Computed values

| Formula | Symmetry | System | Functional | Remark | Result | measured |
|---|---|---|---|---|---|---|
| ZnNiPdCa$_2$ | Imm2, no. 44 | at 5 GPa | HSE12 | - | theoretical band gap 0.0 eV | - |
| Al$_3$Ga$_2$N$_3$P$_2$ | R3m, no. 160 | at 7.5 GPa | r2SCAN | without LO-TO splitting | top optical phonon 762 cm⁻¹ | - |
| IrCdF$_6$ | R-3, no. 148 | - | HSE06 | - | largest spin moment on one atom 0.632 μB | - |
| bismuthinite (Bi2S3) | Pnma | -0.75% biaxial strain in the (100) plane | MGGAC | - | theoretical band gap 1.9 eV | unstrained Bi2S3 (Pnma): band gap 1.3 eV (298 K) |
| SnAg$_2$MgSe$_4$ | P-42m, no. 111 | +1.5% uniaxial strain along [001] | PET-MAD-S 1.6 (machine-learned potential) | without LO-TO splitting | top optical phonon 296 cm⁻¹ | - |
| Mn$_3$Ti$_2$Y | P4/mmm, no. 123 | on the lattice of YTi2Ru3 | PBEsol+SOC | doubtful | net moment 0.7 μB per atom | - |
| AuSBr | P-1, no. 2 | - | HSE06+D3(BJ) | - | theoretical band gap 1.0 eV | - |
| YSeI | Pmmn, no. 59 | - | sX-LDA | - | volume 34 Å³ per atom | - |
| Hg$_6$S$_2$Te$_3$Se | P1, no. 1 | - | r2SCAN | - | energy of formation -0.2 eV per atom | - |
| Y$_2$La$_3$Mg | P4/mmm, no. 123 | - | PBEsol | - | lowest optical phonon at the zone centre (negative if imaginary) 50.54 cm⁻¹; resistivity from phonons at 300 K (in the basal plane) 67.28 μΩ cm; resistivity from phonons at 300 K (along c) 127.3 μΩ cm; electron-phonon coupling constant λ 0.742; electrons' mean free path at 300 K 1.942 nm | - |
| YHI$_2$ | P6$_3$/mmc, no. 194 | - | rVV10 | - | energy of formation -1.5 eV per atom | - |
| Ti3SnH | Pm-3m | - | BEEF-vdW | - | volume 15 Å³ per atom | - |
| A15 vanadium-gallium | - | - | r2SCAN | - | lowest optical phonon at the zone centre (negative if imaginary) 98.96 cm⁻¹ | - |
| strontium dicarbide-I | - | -1.2% biaxial strain in the (110) plane | SevenNet-l3i5 (machine-learned potential) | - | energy relative to the unstrained cell 2.455 meV/atom; mean in-plane stress, positive in tension -1.740 GPa | - |
| CuGe$_2$As$_3$ | Cc, no. 9 | - | optB86b-vdW | doubtful: it includes the strain energy of another functional's geometry | energy of formation 0.0 eV per atom | - |
| AlIn$_3$AsP$_3$ | Pmm2, no. 25 | - | HSE06 | without LO-TO splitting | top optical phonon 406 cm⁻¹ | - |
| Mo$_2$WS$_5$Se | P3m1, no. 156 | - | HSE06+D3(BJ) | - | mean electron mass 0.57 electron masses | - |
| Bi$_2$LaO$_4$Br | P4/mmm, no. 123 | - | r2SCAN | - | theoretical band gap 1.6 eV | - |
| Cd$_4$BeS$_5$ | I-4, no. 82 | - | optB88-vdW | - | volume 23 Å³ per atom | - |
| AlSc$_2$YN$_4$ | R-3m, no. 166 | +0.8% biaxial strain in the (10-10) plane | M06-SX | - | theoretical band gap 1.4 eV | - |
| La$_2$CaSe$_3$ | P-3m1, no. 164 | - | PET-OMat-S (machine-learned potential) | - | elastic constant C44 45.66 GPa; Poisson's ratio (Hill average) 0.286; longitudinal speed of sound in a polycrystal 4.172 km/s; transverse speed of sound in a polycrystal 2.283 km/s; elastic Debye temperature 250.0 K | - |
| ZnNiTe | F-43m, no. 216 | - | PBEsol | - | lowest optical phonon at the zone centre (negative if imaginary) 139.5 cm⁻¹ | - |
| HfCuGaAl | Pmmm | - | r2SCAN | without LO-TO splitting | top optical phonon 331 cm⁻¹ | - |
| TaLi$_5$O$_5$ | C2/m, no. 12 | - | PBEsol | - | lowest optical phonon at the zone centre (negative if imaginary) 107.6 cm⁻¹; mean lattice thermal conductivity at 300 K 4.834 W/(m K); mean lattice thermal conductivity at 300 K with a single isotope of each element 4.856 W/(m K) | - |